* MgPbSe2 (R-3m): WC computed bandgap 0.64 eV